Computed values

We ran PBE0-D3(BJ)//ωB97X-D3(BJ) on the reactant complex of the gas-phase ligand exchange CoCp2 + Al(CH3)3 → Co(CH3)Cp + Al(CH3)2Cp (doublet) (remark: not checked against measurements) and found that its enthalpy change from the free reactants at 298 K is -41.2 kJ mol⁻¹.
When the reactant complex of the gas-phase addition Nb((CH3)3CN)(N(CH3)2)3 + SiH2Cl2 → Nb(SiH2ClNC(CH3)3)(N(CH3)2)3Cl (singlet) is calculated with ωB97M-V//ωB97X-D3(BJ) (remark: not checked against measurements), the enthalpy change from the free reactants at 298 K is -48.3 kJ mol⁻¹.
We ran ωB97M-V//ωB97X-D3(BJ) on the pre-reactive complex for gas-phase ligand exchange between Ta(C2H5)(CH3)3Cl and Zn(C2H5)2 to form Ta(C2H5)2(CH3)3 and Zn(C2H5)Cl (singlet) (remark: not checked against measurements) and found that its enthalpy change from the free reactants at 298 K is -22.8 kJ mol⁻¹.
When the product complex of the gas-phase oxygen transfer WCp2 + N2O → WOCp2 + N2 (triplet) is calculated with ωB97M-V//ωB97X-D3(BJ) (remark: not checked against measurements; strong spin-orbit coupling is left out), the enthalpy change from the free reactants at 298 K is -285.7 kJ mol⁻¹.
When the product complex of the gas-phase protolysis Ni(acac)2 + HI → Ni(acac)I + Hacac (triplet; Hacac: acetylacetone (enol), acac: acetylacetonate) is calculated with r2SCAN-D4//ωB97X-D3(BJ) (remark: not checked against measurements; a ground state's spin is unsure), the enthalpy change from the free reactants at 298 K is -81.5 kJ mol⁻¹.
When an intermediate of the gas-phase ligand exchange ScCp3 + AlCl3 → ScCp2Cl + AlCpCl2 (singlet, with both the old and the new bonds) is calculated with PBE0-D3(BJ)//ωB97X-D3(BJ) (remark: not checked against measurements), the enthalpy change from the free reactants at 298 K is -161.5 kJ mol⁻¹.
When the reactant complex of the gas-phase insertion Co(tmeda)Cl2 + SiF2 → Co(SiClF2)(tmeda)Cl (quartet; tmeda: tetramethylethylenediamine) is calculated with ωB97M-V//ωB97X-D3(BJ) (remark: not checked against measurements), the enthalpy change from the free reactants at 298 K is -55.0 kJ mol⁻¹.
We ran PBE0-D3(BJ)//ωB97X-D3(BJ) on the product complex of the gas-phase abstraction MoH2(EtCp)2 + OH → MoH(EtCp)2 + H2O (doublet) (remark: not checked against measurements) and found that its enthalpy change from the free reactants at 298 K is -234.5 kJ mol⁻¹.
When the reactant complex of the gas-phase ligand exchange Ti(N(CH3)2)3Cp + Zn(C2H5)2 → Ti(N(CH3)2)2(C2H5)Cp + Zn(N(CH3)2)(C2H5) (singlet) is calculated with PBE0-D3(BJ)//ωB97X-D3(BJ) (remark: not checked against measurements), the enthalpy change from the free reactants at 298 K is -32.1 kJ mol⁻¹.
We ran PW6B95-D3(BJ)//ωB97X-D3(BJ) on an intermediate of the gas-phase ligand exchange Ru(acac)2(CO)2 + AlCl3 → Ru(acac)Cl(CO)2 + Al(acac)Cl2 (singlet, with both the old and the new bonds; acac: acetylacetonate) (remark: not checked against measurements) and found that its enthalpy change from the free reactants at 298 K is -165.2 kJ mol⁻¹.
When the reactant complex of the gas-phase abstraction Ga(C2H5)3 + CF3 → Ga(C2H4)(C2H5)2 + CHF3 (doublet) is calculated with ωB97M-V//ωB97X-D3(BJ) (remark: not checked against measurements), the enthalpy change from the free reactants at 298 K is -12.6 kJ mol⁻¹.
We ran PW6B95-D3(BJ)//ωB97X-D3(BJ) on the product complex of the gas-phase ligand exchange Rh(acac)(cod) + SiH(CH3)3 → RhH(cod) + Si(CH3)3(OC(CH3)(CHC(CH3)(O))) (singlet; acac: acetylacetonate, cod: 1,5-cyclooctadiene) (remark: not checked against measurements) and found that its enthalpy change from the free reactants at 298 K is 21.5 kJ mol⁻¹.
We ran PBE0-D3(BJ)//ωB97X-D3(BJ) on the product complex of the gas-phase ligand exchange Ta(CH3)3Cl2 + Zn(C2H5)2 → Ta(C2H5)(CH3)2Cl2 + Zn(C2H5)(CH3) (singlet) (remark: not checked against measurements) and found that its enthalpy change from the free reactants at 298 K is -30.5 kJ mol⁻¹.
We ran ωB97M-V//ωB97X-D3(BJ) on the pre-reactive complex for gas-phase ligand exchange between Sn(CH3)3Cl and Al(CH3)3 to form Sn(CH3)4 and Al(CH3)2Cl (singlet) (remark: not checked against measurements) and found that its enthalpy change from the free reactants at 298 K is -49.1 kJ mol⁻¹.
We ran ωB97M-V//ωB97X-D3(BJ) on the product complex of the gas-phase ligand exchange Ti(CH3)2Br2 + Al(CH3)3 → Ti(CH3)3Br + Al(CH3)2Br (singlet) (remark: not checked against measurements) and found that its enthalpy change from the free reactants at 298 K is -55.3 kJ mol⁻¹.
We ran ωB97M-V//ωB97X-D3(BJ) on the pre-reactive complex for gas-phase ligand exchange between ScH2Cl and AlH3 to form ScH3 and AlH2Cl (singlet) (remark: not checked against measurements) and found that its enthalpy change from the free reactants at 298 K is -178.3 kJ mol⁻¹.
When the pre-reactive complex for gas-phase ligand exchange between InF3 and SiH(CH3)3 to form InHF2 and SiF(CH3)3 (singlet) is calculated with r2SCAN-D4//ωB97X-D3(BJ) (remark: not checked against measurements), the enthalpy change from the free reactants at 298 K is -72.9 kJ mol⁻¹.
We ran ωB97M-V//ωB97X-D3(BJ) on the reactant complex of the gas-phase abstraction Ir(acac)(cod) + CH3 → Ir(CH3C(O)CHC(CH2)O)(cod) + CH4 (doublet; acac: acetylacetonate, cod: 1,5-cyclooctadiene) (remark: not checked against measurements) and found that its enthalpy change from the free reactants at 298 K is -75.9 kJ mol⁻¹.
We ran ωB97M-V//ωB97X-D3(BJ) on the reactant complex (RC) of the protolysis TaH3F2(g) + H2(g) → TaH4F(g) + HF(g) (singlet) (remark: not checked against measurements) and found that its enthalpy change from the free reactants at 298 K is -3.5 kJ mol⁻¹.
We ran ωB97M-V//ωB97X-D3(BJ) on the pre-reactive complex for gas-phase ligand exchange between Al(CH3)2Cl and SiH(CH3)3 to form AlH(CH3)Cl and Si(CH3)4 (singlet) (remark: not checked against measurements) and found that its enthalpy change from the free reactants at 298 K is -37.9 kJ mol⁻¹.
When the product-side complex in the gas-phase protolytic ligand exchange Ni(CH2CHCH2)2 + PH3 → Ni(CH2CHCH2)(PH2) + CH3CHCH2 (singlet) is calculated with PW6B95-D3(BJ)//ωB97X-D3(BJ) (remark: not checked against measurements), the enthalpy change from the free reactants at 298 K is -43.7 kJ mol⁻¹.
When the pre-reactive complex in the gas-phase reaction of MoI4 with CH3CH(CH3)OH forming Mo(CH3CH(CH3)O)I3 and HI (triplet) is calculated with r2SCAN-D4//ωB97X-D3(BJ) (remark: not checked against measurements), the enthalpy change from the free reactants at 298 K is -54.2 kJ mol⁻¹.
We ran ωB97M-V//ωB97X-D3(BJ) on an intermediate of the gas-phase ligand exchange Sc(Me-amd)Cp2 + BH3 → ScHCp2 + BH2N(C(CH3)(NCH3))(CH3) (singlet, with both the old and the new bonds; Me-amd: N,N'-dimethylacetamidinate) (remark: not checked against measurements) and found that its enthalpy change from the free reactants at 298 K is -155.4 kJ mol⁻¹.
We ran r2SCAN-D4//ωB97X-D3(BJ) on the product complex of the gas-phase ligand exchange Co(tmeda)Cl2 + AlI3 → Co(tmeda)ClI + AlClI2 (quartet; tmeda: tetramethylethylenediamine) (remark: not checked against measurements) and found that its enthalpy change from the free reactants at 298 K is -148.2 kJ mol⁻¹.